Formula; Symmetry; System; Method; Remark; Surface energy [J/m2]; observed
In8Au (110); I4/mmm, no. 139; 13.9 Å film; DFT (PBEsol); -; 0.42; -
Y3Se2 (11-20); R-3m, no. 166; 3.9 Å film; DFT (PBEsol); -; 1.05; -
Al2Cu3Ag (11-20); P3m1, no. 156; 8.2 Å film; PET-OMAD-S (machine-learned potential); -; 1.35; -
LaCoPO; P4/nmm; (100) surface, 3.9 Å film; PET-OMat-S (machine-learned potential); -; 0.89; -
lithium metatitanate (010); C2/c, no. 15; 4.3 Å film; PET-OMat-S+D3(BJ) (machine-learned potential); -; 2.66; -
HgSn2S3 (110); I4/mmm, no. 139; 11.5 Å film; HSE06 hybrid DFT; doubtful: it includes the strain energy of another functional's geometry; -0.13; -
WNb2 (001); I4/mmm, no. 139; 19.4 Å film; PET-OMat-S (machine-learned potential); -; 2.28; -
Co2Pd3Ni2; R3m; (11-20) surface, 6.5 Å film; SevenNet-l3i5 (machine-learned potential); -; 1.58; -
NiFe2W (100); I-4m2, no. 119; 5.4 Å film; optB86b-vdW; doubtful: it includes the strain energy of another functional's geometry; 3.37; -
Ba2SrSb2; P-3m1; (10-10) surface, 9.9 Å film; r2SCAN meta-GGA; -; 0.75; -
Zn2OSe (110); I-42d, no. 122; 7.2 Å film; SevenNet-l3i5 (machine-learned potential); -; 0.42; -
lanthanum cobalt manganite (010); P21/c, no. 14; 8.1 Å film; PET-OMat-S (machine-learned potential); -; 0.96; -
Zn3Ni4Ge (100); I4/mmm, no. 139; 3.8 Å film; HISS; doubtful: it includes the strain energy of another functional's geometry; 1.53; -
delafossite AgInO2; R-3m; (10-10) surface, 3.8 Å film; DFT (PBEsol); -; 1.35; -
trirutile zinc tantalate (001); -; 18.3 Å film; PET-OMat-S (machine-learned potential); -; 1.65; -
TiTaMo2; Cmcm; (001) surface, 9.0 Å film; SOGGA; doubtful: it includes the strain energy of another functional's geometry; 2.72; -
Co3PtNi2; P3m1; (11-20) surface, 5.1 Å film; HSEsol; doubtful: it includes the strain energy of another functional's geometry; 1.97; -
PtRhMo (110); I4mm, no. 107; 5.8 Å film; HSE06 hybrid DFT; doubtful: it includes the strain energy of another functional's geometry; 2.85; -
ZnRh2Ta (100); I4/mmm, no. 139; 4.1 Å film; PET-MAD-S 1.6 (machine-learned potential); -; 2.18; -
Sc4AsTe3 (100); I4/mmm, no. 139; 8.5 Å film; HSE06 hybrid DFT; doubtful: it includes the strain energy of another functional's geometry; 0.41; -
SnPt4 (001); Imma, no. 74; 14.7 Å film; r2SCAN meta-GGA; -; 1.75; -
Rh2BaGeP (100); I4mm, no. 107; 6.0 Å film; vdW-DF3-opt1; doubtful: it includes the strain energy of another functional's geometry; 1.41; -
Al2GaP3 (110); Cmc21, no. 36; 7.6 Å film; optB86b-vdW; doubtful: it includes the strain energy of another functional's geometry; 0.99; -
AlB2-type scandium diboride (10-11); -; 17.1 Å film; DFT (PBEsol); -; 2.60; -
Ba2PdCuP2; P-6m2; (11-20) surface, 6.2 Å film; SevenNet-0 (machine-learned potential); -; 0.54; -
gallium-III (110); I4/mmm, no. 139; 6.0 Å film; r²SCAN+rVV10; -; 0.76; Ga (Cmce): mean surface energy = 0.77 J/m² (293 K)
brookite TiO2; Pbca; (010) surface, 4.6 Å film; DFT (PBEsol); -; 0.79; TiO2 (brookite, Pbca): mean surface energy = 1 J/m² (calorimetry)
GaMo2C MAX phase (10-10); -; 5.3 Å film; HISS; doubtful: it includes the strain energy of another functional's geometry; 2.72; -
AgAu2Pd6 (100); C2/m, no. 12; 8.4 Å film; HSE06 hybrid DFT; doubtful: it includes the strain energy of another functional's geometry; 1.49; -
MgLaCuGa2; I-4m2; (100) surface, 6.4 Å film; WC; doubtful: it includes the strain energy of another functional's geometry; 1.35; -
Ga2Zn2Y (100); I4/mmm, no. 139; 12.1 Å film; SevenNet-0 (machine-learned potential); doubtful: the cells may differ in a second way, such as a distortion that only some of them made, so their differences needn't come from the stated change; 0.81; -
diiron silicide (11-20); P-3m1, no. 164; 7.8 Å film; DFT (PBEsol); -; 2.51; -